Simulation summary

[r2SCAN+rVV10] wurtzite-structure AlN with 20.8% of its cation sites occupied by B, stress-free, one quasi-random Al38B10N48 cell (remark: the same calculation in HSE06 missed its lab check): calculated electronic band gap (counting any defect levels) = 5.01 eV
[DFT-r2SCAN] Ga-doped monoclinic Hf0.5Zr0.5O2 (P21/c) with Ga on 12.5% of cation sites and charge-compensating vacancies on 3.12% of O sites, clamped to the polar phase's (111) plane at +2% biaxial strain, in its own lowest orientation, one quasi-random Hf14Zr14Ga4O62 cell (remark: not checked against measurements): calculated electronic band gap (counting any defect levels) = 4.06 eV
[HSE06 on r2SCAN+rVV10 geometries] polar orthorhombic (Pca21) Hf0.5Zr0.5O2 with Er on 6.25% of the cation sites and compensating vacancies on 1.56% of the O sites, (001) film at 0% biaxial strain, one quasi-random Hf15Zr15Er2O63 cell (remark: not checked against measurements; 4f levels left out): calculated electronic band gap (counting any defect levels) = 4.90 eV
[r2SCAN+rVV10] layered hexagonal Al0.75Sc0.25N alloyed with In (4.17% of the cation sublattice), flat layers imposed, stress-free, one quasi-random Al34Sc12In2N48 cell (remark: the same calculation in HSE06 missed its lab check): calculated electronic band gap (counting any defect levels) = 2.28 eV
[r2SCAN+rVV10] HfO2:Al (Pca2₁, 6.25% cation-site substitution, 1.56% of O sites vacant for charge balance), clamped to the polar phase's (001) plane at -1% biaxial strain, in its own lowest orientation, one quasi-random Hf30Al2O63 cell (remark: not checked against measurements): calculated electronic band gap (counting any defect levels) = 4.30 eV
[DFT-PBEsol] Sn-doped anatase TiO2 (5 Sn replacing Ti per 8 f.u.), one quasi-random cell, stress-free, space group P2 (remark: not checked against measurements): calculated electronic band gap = 2.93 eV
[r2SCAN+rVV10] polar Pca21 HfO2 containing 6.25 La atoms per 100 cation sites and 1.56 compensating vacancies per 100 O sites (dopants successively filling adjacent cation sheets normal to [001]), stress-free, Hf30La2O63 cell (remark: not checked against measurements): calculated electronic band gap (counting any defect levels) = 3.69 eV
[DFT-HSE06] Pca2₁ Hf0.25Zr0.75O2, stress-free, one quasi-random Zr24Hf8O64 cell: calculated electronic band gap = 5.65 eV
[r2SCAN+rVV10] calcium- and zirconium-codoped wurtzite AlN, with 16.7% and 16.7% of cation sites occupied, respectively, (0001) film at -3% biaxial strain, one quasi-random Al32Ca8Zr8N48 cell (remark: the same calculation in HSE06 missed its lab check): calculated electronic band gap (counting any defect levels) = 1.96 eV
[DFT-HSE06] Pb-doped, O-deficient tetragonal ZrO2 (P42/nmc) with Pb on 3.12% of cation sites and compensating vacancies on 1.56% of O sites, stress-free, one quasi-random Zr31PbO63 cell (remark: not checked against measurements; the tetragonal cell is distorted, and is tetragonal only on average): calculated electronic band gap (counting any defect levels) = 4.49 eV
[HSE06 on r2SCAN+rVV10 geometries] Ba-doped, O-deficient tetragonal ZrO2 (P42/nmc) with Ba on 3.12% of cation sites and compensating vacancies on 1.56% of O sites, clamped to the polar phase's (001) plane at 0% biaxial strain, in its own lowest orientation, one quasi-random Zr31BaO63 cell (remark: not checked against measurements): calculated electronic band gap (counting any defect levels) = 5.60 eV
[HSE06 on r2SCAN+rVV10 geometries] calcium- and hafnium-codoped wurtzite AlN, with 12.5% and 12.5% of cation sites occupied, respectively, stress-free, one quasi-random Al36Ca6Hf6N48 cell, uniform polarization reversal through the layered hexagonal structure: calculated electronic band gap (at the transition state) = 2.62 eV
[DFT (LDA)] layered hexagonal (held flat) AlN with Y on 16.7% of the cation sites, clamped to the wurtzite phase's (0001) plane at +1% biaxial strain, one quasi-random Al40Y8N48 cell (remark: the same calculation in HSE06 missed its lab check): calculated electronic band gap (counting any defect levels) = 1.96 eV
[r2SCAN+rVV10] Hf0.5Zr0.5O2:Ca (Pca2₁, 6.25% cation-site substitution, 3.12% of O sites vacant for charge balance), (111) film at +2% biaxial strain, one quasi-random Hf15Zr15Ca2O62 cell (remark: not checked against measurements): calculated electronic band gap (counting any defect levels) = 4.01 eV
[r2SCAN+rVV10] layered hexagonal GaN, held flat, with Ge substituted on 18.8% of cation sites and 6.25% of cation sites left vacant for charge compensation, stress-free, one quasi-random Ga36Ge9N48 cell (remark: the same calculation in HSE06 missed its lab check): calculated electronic band gap (counting any defect levels) = 1.56 eV
[DFT (LDA)] monoclinic (P21/c) Hf0.5Zr0.5O2 with Sc on 12.5% of the cation sites and compensating vacancies on 3.12% of the O sites, clamped to the polar phase's (001) plane at 0% biaxial strain, in its own lowest orientation, one quasi-random Hf14Zr14Sc4O62 cell (remark: not checked against measurements): calculated electronic band gap (counting any defect levels) = 3.48 eV
[DFT (LDA)] non-polar orthorhombic (Pbcn) HfO2 with Se on 6.25% of the anion sites, stress-free, Hf32O60Se4 cell (remark: not checked against measurements): calculated electronic band gap (counting any defect levels) = 2.84 eV
[r2SCAN+rVV10] rock salt Al0.75Sc0.25N with Zr on 6.25% of the cation sites and compensating vacancies on 2.08% of the cation sites, stress-free, one quasi-random Al32Sc12Zr3N48 cell (remark: the same calculation in HSE06 missed its lab check): calculated electronic band gap (counting any defect levels) = 1.41 eV
[r2SCAN+rVV10] anatase cell of 8 TiO2 units with 1 Ba and 2 Ta occupying Ti positions, lowest arrangement found, stress-free, space group P2 (remark: not checked against measurements): calculated electronic band gap = 2.29 eV
[r2SCAN+rVV10] 180° domain wall on the (10-10) plane in wurtzite CdSe, the zigzag inversion boundary IDB* (remark: not checked against measurements; small changes of the gap are unreliable): calculated electronic band gap (of a single domain, on the supercell's k-mesh) = 1.09 eV, calculated electronic band gap (with the walls, on the supercell's k-mesh) = 1.12 eV, valence-band offset relative to a single domain = 0.00 eV, conduction band edge relative to a single domain's = 0.03 eV
[HSE06 on r2SCAN+rVV10 geometries] AlN in the wurtzite structure, (0001) film at +2% biaxial strain, uniform polarization reversal through the layered hexagonal structure: calculated electronic band gap (at the transition state) = 4.93 eV
[HSE06 on r2SCAN+rVV10 geometries] zinc blende Al0.67Sc0.33N with La on 12.5% of the cation sites, stress-free, one quasi-random Al26Sc16La6N48 cell (remark: this method missed its lab check): calculated electronic band gap (counting any defect levels) = 3.25 eV
[HSE06 on r2SCAN+rVV10 geometries] magnesium- and niobium-codoped wurtzite GaN, with 8.33% and 4.17% of cation sites occupied, respectively, stress-free, one quasi-random Ga42Mg4Nb2N48 cell, lowest unconstrained path found for polarization reversal in 48 formula units: calculated electronic band gap (at the transition state) = 2.79 eV
[HSE06 on r2SCAN+rVV10 geometries] wurtzite-structure Al0.75Sc0.25N with 16.7% of its cation sites occupied by Ga, (0001) film at +1% biaxial strain, one quasi-random Al28Sc12Ga8N48 cell, lowest unconstrained path found for polarization reversal in 48 formula units: calculated electronic band gap (at the transition state) = 4.15 eV